Simulation summary

1. ordered W0.5Mo0.5S2 (#187), [1-100]–[0001] shear strain: +5.4%: PET-OMAD-S+D3(BJ) (machine-learned potential) energy relative to the unstrained structure 3.102 meV per atom, shearing stress 0.701 GPa
2. Li2BaTa2O7 (#139), under uniaxial strain of -0.75% in the [110] direction: r2SCAN energy relative to the unstrained structure 0.609 meV per atom, σ (uniaxial, tension positive) -2.019 GPa
3. InGaN2 (P3m1), -1.2% uniaxial strain along [1-100]: PET-MAD-S 1.6 (machine-learned potential) energy relative to the unstrained structure 1.300 meV per atom, σ (uniaxial, tension positive) -2.490 GPa
4. MgZnSiO4 (#24), under uniaxial strain of +0.5% in the [010] direction: PBEsol energy relative to the unstrained structure 0.015 meV per atom, σ (uniaxial, tension positive) 0.223 GPa